Simulation summary

With r2SCAN+rVV10, we obtain for triclinic C₁₂H₁₁IO in P1̄ an absolute value of the nuclear quadrupole coupling constant of iodine of 1722 MHz and a max. NQR freq. (I) of 516 MHz.

Calculations on trigonal Br₆ClNb₃S in P3m1 with r2SCAN+rVV10 yield an absolute value of the nuclear quadrupole coupling constant of sulfur of 3.52 MHz, a max. NQR freq. (S) of 1.76 MHz, a zz component of the Cl electric-field-gradient tensor in its principal axis system of -5.72 ×10²¹ V/m², a Cl-site field-gradient asymmetry parameter of 0.00, an absolute value of the nuclear quadrupole coupling constant of chlorine of 11.3 MHz and a max. NQR freq. (Cl) of 5.65 MHz.

With r2SCAN+U, we obtain for monoclinic CsV₃[BP₂O₈(OH)₂]₂·2H₂O in C2/m an absolute value of the nuclear quadrupole coupling constant of boron of 0.144 MHz, a max. NQR freq. (B) of 0.072 MHz, a zz component of the P electric-field-gradient tensor in its principal axis system of 2.70 ×10²¹ V/m² and a P-site field-gradient asymmetry parameter of 0.21.

Calculations on tetragonal Al₂BaGa₂ in I4/mmm with r²SCAN yield an absolute value of the nuclear quadrupole coupling constant of gallium of 5.86 MHz, a max. NQR freq. (Ga) of 2.93 MHz, a zz component of the Al electric-field-gradient tensor in its principal axis system of -1.80 ×10²¹ V/m², an Al-site field-gradient asymmetry parameter of 0.00, an absolute value of the nuclear quadrupole coupling constant of aluminum of 6.39 MHz and a max. NQR freq. (Al) of 1.92 MHz.

Calculations on monoclinic C₃H₃CsN₂O₃S in P2₁/c with r2SCAN+rVV10 yield an absolute value of the nuclear quadrupole coupling constant of sulfur of 1.66 MHz and a max. NQR freq. (S) of 0.876 MHz.

With r²SCAN, we obtain for tetragonal O₈SrThV₂ in I4̄m2 an absolute value of the nuclear quadrupole coupling constant of thorium of 563 MHz and a max. NQR freq. (Th) of 169 MHz.

With r²SCAN, we obtain for hexagonal AsCrZr in P6̄2m an absolute value of the nuclear quadrupole coupling constant of chromium of 3.90 MHz and a max. NQR freq. (Cr) of 1.96 MHz.

With r²SCAN, we obtain for CaScMg6 in P4/mmm an absolute value of the nuclear quadrupole coupling constant of scandium of 2.37 MHz and a max. NQR freq. (Sc) of 0.509 MHz.

Calculations on monoclinic Au₈Mg₂Mn in C2/m with r²SCAN yield an absolute value of the nuclear quadrupole coupling constant of manganese of 8.70 MHz and a max. NQR freq. (Mn) of 2.45 MHz.

With r²SCAN, we obtain for tetragonal GePt₃Sr in I4mm an absolute value of the nuclear quadrupole coupling constant of germanium of 46.7 MHz and a max. NQR freq. (Ge) of 7.78 MHz.

Calculations on tungsten bronze K₂LaNb₅O₁₅ with r²SCAN yield an absolute value of the nuclear quadrupole coupling constant of lanthanum of 5.39 MHz and a max. NQR freq. (La) of 1.15 MHz.

Calculations on orthorhombic AsCaGa in Pnma with r²SCAN yield an absolute value of the nuclear quadrupole coupling constant of gallium of 30.8 MHz, a max. NQR freq. (Ga) of 16.9 MHz, a zz component of the As electric-field-gradient tensor in its principal axis system of 17.4 ×10²¹ V/m², an As-site field-gradient asymmetry parameter of 0.41, an absolute value of the nuclear quadrupole coupling constant of arsenic of 131 MHz and a max. NQR freq. (As) of 67.2 MHz.

With r²SCAN, we obtain for K2NiIO6 in C2/m an absolute value of the nuclear quadrupole coupling constant of nickel of 25.2 MHz, a max. NQR freq. (Ni) of 12.8 MHz, a zz component of the I electric-field-gradient tensor in its principal axis system of -10.3 ×10²¹ V/m², an I-site field-gradient asymmetry parameter of 0.04, an absolute value of the nuclear quadrupole coupling constant of iodine of 172 MHz and a max. NQR freq. (I) of 51.4 MHz.

With r²SCAN, we obtain for Hf3CoIrCuAl3 in P-6 an absolute value of the nuclear quadrupole coupling constant of cobalt of 88.5 MHz, a max. NQR freq. (Co) of 19.0 MHz, a zz component of the Cu electric-field-gradient tensor in its principal axis system of 4.06 ×10²¹ V/m², a Cu-site field-gradient asymmetry parameter of 0.00, an absolute value of the nuclear quadrupole coupling constant of copper of 21.6 MHz and a max. NQR freq. (Cu) of 10.8 MHz.

Calculations on K2Yb2BiAs in P4mm with r2SCAN+rVV10 yield an absolute value of the nuclear quadrupole coupling constant of arsenic of 21.7 MHz and a max. NQR freq. (As) of 10.8 MHz.

Calculations on tetragonal AsPt₂SbSr in P4/nmm with r²SCAN yield an absolute value of the nuclear quadrupole coupling constant of antimony of 33.5 MHz, a max. NQR freq. (Sb) of 10.0 MHz, a zz component of the As electric-field-gradient tensor in its principal axis system of -7.32 ×10²¹ V/m², an As-site field-gradient asymmetry parameter of 0.00, an absolute value of the nuclear quadrupole coupling constant of arsenic of 55.0 MHz and a max. NQR freq. (As) of 27.5 MHz.

Calculations on monoclinic Ba₆Cl₂SSe₃ in C2/m with r2SCAN+rVV10 yield an absolute value of the nuclear quadrupole coupling constant of chlorine of 1.45 MHz and a max. NQR freq. (Cl) of 0.726 MHz.

With r2SCAN+U, we obtain for ZnMn2GeO6 in R3 an absolute value of the nuclear quadrupole coupling constant of germanium of 8.21 MHz and a max. NQR freq. (Ge) of 1.37 MHz.

Calculations on tetragonal Ge₂PdSrZn in I4̄m2 with r²SCAN yield an absolute value of the nuclear quadrupole coupling constant of palladium of 1.06 MHz, a max. NQR freq. (Pd) of 0.318 MHz, a zz component of the Zn electric-field-gradient tensor in its principal axis system of -0.78 ×10²¹ V/m², a Zn-site field-gradient asymmetry parameter of 0.00, an absolute value of the nuclear quadrupole coupling constant of zinc of 2.29 MHz and a max. NQR freq. (Zn) of 0.686 MHz.

With r2SCAN+rVV10, we obtain for monoclinic CrSb₂Se₆Tl₃ in C2/m an absolute value of the nuclear quadrupole coupling constant of antimony of 17.4 MHz and a max. NQR freq. (Sb) of 5.18 MHz.

Calculations on ZrTi2Pd3 in P4/mmm with r²SCAN yield an absolute value of the nuclear quadrupole coupling constant of titanium of 5.26 MHz and a max. NQR freq. (Ti) of 1.13 MHz.

Calculations on orthorhombic CaCuSi₃Sr in Fmmm with r²SCAN yield an absolute value of the nuclear quadrupole coupling constant of calcium of 0.349 MHz, a max. NQR freq. (Ca) of 0.074 MHz, a zz component of the Cu electric-field-gradient tensor in its principal axis system of 5.70 ×10²¹ V/m², a Cu-site field-gradient asymmetry parameter of 0.01, an absolute value of the nuclear quadrupole coupling constant of copper of 30.3 MHz and a max. NQR freq. (Cu) of 15.2 MHz.

Calculations on triclinic C₁₂H₈BrClN₂O₄ in P1̄ with r2SCAN+rVV10 yield an absolute value of the nuclear quadrupole coupling constant of chlorine of 72.9 MHz and a max. NQR freq. (Cl) of 36.7 MHz.

With r2SCAN+U, we obtain for CsIn2MoF8 in P-1 an absolute value of the nuclear quadrupole coupling constant of indium of 500 MHz, a max. NQR freq. (In) of 82.9 MHz, a zz component of the Mo electric-field-gradient tensor in its principal axis system of 3.97 ×10²¹ V/m², a Mo-site field-gradient asymmetry parameter of 0.54, an absolute value of the nuclear quadrupole coupling constant of molybdenum of 2.11 MHz and a max. NQR freq. (Mo) of 0.602 MHz.

With r²SCAN, we obtain for tetragonal CuSi₂Ti in I4/mmm an absolute value of the nuclear quadrupole coupling constant of copper of 9.75 MHz and a max. NQR freq. (Cu) of 4.87 MHz.

Calculations on orthorhombic Ga₆ScZn in Cmmm with r²SCAN yield an absolute value of the nuclear quadrupole coupling constant of zinc of 18.7 MHz and a max. NQR freq. (Zn) of 5.60 MHz.

Calculations on tetragonal Ca₂Ga₄Ir₃Ru in P4̄m2 with r²SCAN yield an absolute value of the nuclear quadrupole coupling constant of ruthenium of 84.6 MHz and a max. NQR freq. (Ru) of 25.4 MHz.

With r²SCAN, we obtain for monoclinic ClLuO₃Ti in C2/m an absolute value of the nuclear quadrupole coupling constant of titanium of 16.5 MHz, a max. NQR freq. (Ti) of 3.36 MHz, a zz component of the Cl electric-field-gradient tensor in its principal axis system of 1.41 ×10²¹ V/m², a Cl-site field-gradient asymmetry parameter of 0.22, an absolute value of the nuclear quadrupole coupling constant of chlorine of 2.79 MHz and a max. NQR freq. (Cl) of 1.40 MHz.

Calculations on monoclinic As₄HfNi₃PdTiZr in Pm with r²SCAN yield an absolute value of the nuclear quadrupole coupling constant of zirconium of 16.2 MHz, a max. NQR freq. (Zr) of 4.75 MHz, a zz component of the Ti electric-field-gradient tensor in its principal axis system of -2.22 ×10²¹ V/m², a Ti-site field-gradient asymmetry parameter of 0.09, an absolute value of the nuclear quadrupole coupling constant of titanium of 13.2 MHz and a max. NQR freq. (Ti) of 2.83 MHz.

With r²SCAN, we obtain for monoclinic BiO₄Ru in C2/c an absolute value of the nuclear quadrupole coupling constant of ruthenium of 35.1 MHz and a max. NQR freq. (Ru) of 10.4 MHz.

Calculations on orthorhombic AsBiMg₂O₆ in Cmcm with r²SCAN yield an absolute value of the nuclear quadrupole coupling constant of magnesium of 6.39 MHz, a max. NQR freq. (Mg) of 1.84 MHz, a zz component of the As electric-field-gradient tensor in its principal axis system of -2.17 ×10²¹ V/m², an As-site field-gradient asymmetry parameter of 0.72, an absolute value of the nuclear quadrupole coupling constant of arsenic of 16.3 MHz and a max. NQR freq. (As) of 8.85 MHz.

Calculations on tetragonal Ba₂Cu₂Cm₂Ti₂O₁₁ in P4/mmm with r2SCAN+U yield an absolute value of the nuclear quadrupole coupling constant of copper of 57.4 MHz, a max. NQR freq. (Cu) of 28.7 MHz, a zz component of the Ti electric-field-gradient tensor in its principal axis system of -4.22 ×10²¹ V/m², a Ti-site field-gradient asymmetry parameter of 0.00, an absolute value of the nuclear quadrupole coupling constant of titanium of 25.2 MHz and a max. NQR freq. (Ti) of 5.40 MHz.